DFT results

Compound  Symmetry  Method  Result
Cu5Ge  R32  DFT-r2SCAN  ⟨V_Bader⟩(Cu) 11.5 Å³; ⟨V_Bader⟩(Ge) 14.4 Å³
BiMgPtO6  P42nm  DFT-r2SCAN  ⟨V_Bader⟩(Bi) 13.1 Å³; ⟨V_Bader⟩(Mg) 4.6 Å³; ⟨V_Bader⟩(Pt) 11.7 Å³; ⟨V_Bader⟩(O) 12.8 Å³
WIr2Zn  P4/mmm  DFT-r2SCAN  ⟨V_Bader⟩(W) 12.5 Å³; ⟨V_Bader⟩(Ir) 17.2 Å³; ⟨V_Bader⟩(Zn) 10.3 Å³
Cu4ScS4  I-42m  DFT-r2SCAN  ⟨V_Bader⟩(Cu) 14.0 Å³; ⟨V_Bader⟩(Sc) 9.9 Å³; ⟨V_Bader⟩(S) 23.7 Å³
orthorhombic MnCoGe  -  DFT-r2SCAN  ⟨V_Bader⟩(Mn) 11.3 Å³; ⟨V_Bader⟩(Co) 12.5 Å³; ⟨V_Bader⟩(Ge) 15.1 Å³
MoPd5Au2  I4/mmm  DFT-r2SCAN  ⟨V_Bader⟩(Mo) 13.4 Å³; ⟨V_Bader⟩(Pd) 15.2 Å³; ⟨V_Bader⟩(Au) 17.6 Å³
NaSr3IrO6  R-3c  DFT-r2SCAN  ⟨V_Bader⟩(Na) 7.9 Å³; ⟨V_Bader⟩(Sr) 16.4 Å³; ⟨V_Bader⟩(Ir) 11.0 Å³; ⟨V_Bader⟩(O) 14.4 Å³
ScMg2Zr  P4mm  DFT-r2SCAN  ⟨V_Bader⟩(Sc) 15.7 Å³; ⟨V_Bader⟩(Mg) 21.3 Å³; ⟨V_Bader⟩(Zr) 34.4 Å³
Cs2BaTa2O7  I4/mmm  DFT-r2SCAN  ⟨V_Bader⟩(Cs) 31.9 Å³; ⟨V_Bader⟩(Ba) 20.6 Å³; ⟨V_Bader⟩(Ta) 9.2 Å³; ⟨V_Bader⟩(O) 13.7 Å³
Rh2Zn5  R-3m  DFT-r2SCAN  ⟨V_Bader⟩(Rh) 17.4 Å³; ⟨V_Bader⟩(Zn) 12.2 Å³
ScRuPtAl  Pmmm  DFT-r2SCAN  ⟨V_Bader⟩(Sc) 9.1 Å³; ⟨V_Bader⟩(Ru) 21.0 Å³; ⟨V_Bader⟩(Pt) 23.8 Å³; ⟨V_Bader⟩(Al) 6.7 Å³
ScTaC2  R-3m  DFT-r2SCAN  ⟨V_Bader⟩(Sc) 8.9 Å³; ⟨V_Bader⟩(Ta) 10.8 Å³; ⟨V_Bader⟩(C) 13.5 Å³
CsMgBr3  P63/mmc  r2SCAN+rVV10  ⟨V_Bader⟩(Cs) 38.4 Å³; ⟨V_Bader⟩(Mg) 5.8 Å³; ⟨V_Bader⟩(Br) 38.3 Å³
LaPtCu2  R3m  DFT-r2SCAN  ⟨V_Bader⟩(La) 22.2 Å³; ⟨V_Bader⟩(Pt) 24.4 Å³; ⟨V_Bader⟩(Cu) 15.6 Å³
Sr2AgN  R-3m  r2SCAN+rVV10  ⟨V_Bader⟩(Sr) 19.7 Å³; ⟨V_Bader⟩(Ag) 37.0 Å³; ⟨V_Bader⟩(N) 21.6 Å³
Pt7Al2Sn  I4/mmm  DFT-r2SCAN  ⟨V_Bader⟩(Pt) 20.0 Å³; ⟨V_Bader⟩(Al) 4.2 Å³; ⟨V_Bader⟩(Sn) 13.7 Å³
C6H8N2O4S  P21/m  r2SCAN+rVV10  ⟨V_Bader⟩(C) 7.8 Å³; ⟨V_Bader⟩(H) 3.9 Å³; ⟨V_Bader⟩(O) 17.1 Å³; ⟨V_Bader⟩(N) 14.3 Å³; ⟨V_Bader⟩(S) 23.9 Å³
Sc2ZnSb  Amm2  DFT-r2SCAN  ⟨V_Bader⟩(Sc) 13.1 Å³; ⟨V_Bader⟩(Zn) 25.7 Å³; ⟨V_Bader⟩(Sb) 34.2 Å³
Zr10In3Bi3  P-62m  DFT-r2SCAN  ⟨V_Bader⟩(Zr) 19.2 Å³; ⟨V_Bader⟩(In) 28.8 Å³; ⟨V_Bader⟩(Bi) 31.6 Å³
Yb2Au3Sn2  R-3m  DFT-r2SCAN  ⟨V_Bader⟩(Yb) 16.0 Å³; ⟨V_Bader⟩(Au) 25.9 Å³; ⟨V_Bader⟩(Sn) 23.2 Å³
Ca3YGa4  P4/mmm  DFT-r2SCAN  ⟨V_Bader⟩(Ca) 14.7 Å³; ⟨V_Bader⟩(Y) 17.5 Å³; ⟨V_Bader⟩(Ga) 32.3 Å³
Co3Ir  Pm-3m  DFT-r2SCAN  ⟨V_Bader⟩(Co) 10.4 Å³; ⟨V_Bader⟩(Ir) 17.1 Å³
AgGa4Al5  C2/m  DFT-r2SCAN  ⟨V_Bader⟩(Ag) 19.7 Å³; ⟨V_Bader⟩(Ga) 19.1 Å³; ⟨V_Bader⟩(Al) 13.8 Å³
YAu6Si2  P4/mmm  DFT-r2SCAN  ⟨V_Bader⟩(Y) 15.3 Å³; ⟨V_Bader⟩(Au) 19.9 Å³; ⟨V_Bader⟩(Si) 14.0 Å³
Li3PrSe3  R-3  DFT-r2SCAN  ⟨V_Bader⟩(Li) 3.9 Å³; ⟨V_Bader⟩(Pr) 20.6 Å³; ⟨V_Bader⟩(Se) 44.0 Å³
Pd2Zn2In  P4/mbm  DFT-r2SCAN  ⟨V_Bader⟩(Pd) 18.0 Å³; ⟨V_Bader⟩(Zn) 12.0 Å³; ⟨V_Bader⟩(In) 18.2 Å³
Mo2CuGa5  Cmmm  DFT-r2SCAN  ⟨V_Bader⟩(Mo) 16.3 Å³; ⟨V_Bader⟩(Cu) 12.8 Å³; ⟨V_Bader⟩(Ga) 14.0 Å³
Ta3VMn4  P4/mmm  DFT-r2SCAN  ⟨V_Bader⟩(Ta) 15.0 Å³; ⟨V_Bader⟩(V) 11.5 Å³; ⟨V_Bader⟩(Mn) 14.1 Å³
CeCuGeH  P-3m1  DFT-r2SCAN  ⟨V_Bader⟩(Ce) 20.0 Å³; ⟨V_Bader⟩(Cu) 15.2 Å³; ⟨V_Bader⟩(Ge) 22.1 Å³; ⟨V_Bader⟩(H) 5.8 Å³
FeCo3  Imma  DFT-r2SCAN  ⟨V_Bader⟩(Fe) 10.7 Å³; ⟨V_Bader⟩(Co) 11.3 Å³
Mg4TaRh5  P4/mmm  DFT-r2SCAN  ⟨V_Bader⟩(Mg) 5.2 Å³; ⟨V_Bader⟩(Ta) 12.8 Å³; ⟨V_Bader⟩(Rh) 23.5 Å³
Co2MnS4  P4122  DFT-r2SCAN  ⟨V_Bader⟩(Co) 10.9 Å³; ⟨V_Bader⟩(Mn) 9.5 Å³; ⟨V_Bader⟩(S) 20.2 Å³